Calculated properties

| formula | symmetry | case | functional | remark | result |
|---|---|---|---|---|---|
| GePt3(010) slab | C2/m | 3.9 Å film | PBE | - | work function 4.97 eV |
| GeSi2Sn | P4/mmm | - | PBEsol | doubtful | energy of mixing from SiSn and SiGe in the Fm-3m structure 52.17 meV/atom |
| Li16SBr11Cl4 | P1 | - | PBE | - | calculated widest gap near the Fermi level 4.187 eV; calculated gap between filled and empty levels 0.506 eV |
| Cd2Mg3O5(010) slab | Immm | 6.7 Å film | r²SCAN+D3(BJ)-ATM | - | electron affinity 3.01 eV |
| N2TaW | P3m1 | - | PET-OMat-S (machine-learned potential) | - | energy of formation -0.42 eV/atom |
| AlGaO3(11-20) slab | R-3 | 9.9 Å film | PBE | - | surface energy 1.56 J/m2 |
| Ga2Al2Sb3As | Pm | - | PBE | - | volume 28.3 Å³/atom |
| O4WZn | - | film with its surfaces parallel to the (001) planes, about 7 Å thick, with S for the outermost O | PBE | - | electron affinity 4.89 eV |
| SSeSn | P3m1 | neutral Sn-site vacancy (next to 6 Se), 24-atom cell | LDA | - | calculated gap between filled and empty levels 0.023 eV |
| InGaNSb | P3m1 | (11-20) surface, 5.8 Å film | PBE | - | work function 4.51 eV |
| AlGa3Mg2O8 | R-3m | - | BLYP | - | mean electron mass 0.31 m_e |
| Al2GaInO6 | R32 | - | SevenNet-0 (machine-learned potential) | - | energy of formation -2.30 eV/atom |